[OFR2] MnCu5Sb in P4/mmm (remark: doubtful: it includes the strain energy of another functional's geometry): formation energy = 0.13 eV per atom
[DFT-HSE06] NiAs-type MgS in P63/mmc: formation energy = -1.57 eV per atom [measured: MgS (Fm-3m): formation enthalpy -347.5 kJ/mol]
[DFT-r2SCAN] SnPbSi4CGe5 in R3: formation energy = 0.30 eV per atom
[DFT-PBEsol] RhPdIn2 in P4/mmm, started as P4/mmm (form 2): formation energy = -0.47 eV per atom
[SevenNet-l3i5 (machine-learned potential)] Hf3Pt2CoAl3 in P-62m: formation energy = -0.90 eV per atom
[DFT-r2SCAN] CsPbCoH6 in Cm: formation energy = -0.05 eV per atom
[PET-OMat-S (machine-learned potential)] Co5Cu4 in I4/mmm: formation energy = 0.13 eV per atom
[DFT-r2SCAN] Pb2HfNbO6 in Fm-3m: formation energy = -2.42 eV per atom
[vdW-DF-C09] double perovskite LiLa2TaO6 (remark: doubtful: it includes the strain energy of another functional's geometry): formation energy = -3.43 eV per atom
[DFT-HSE06] InAg2Sb in P4/mmm (remark: doubtful: it includes the strain energy of another functional's geometry): formation energy = 0.17 eV per atom
[DFT-PBEsol] Hg3SnZnTe5 in R3m: formation energy = -0.14 eV per atom
[rVV10] C4MnNS5 in C2/c: formation energy = 0.45 eV per atom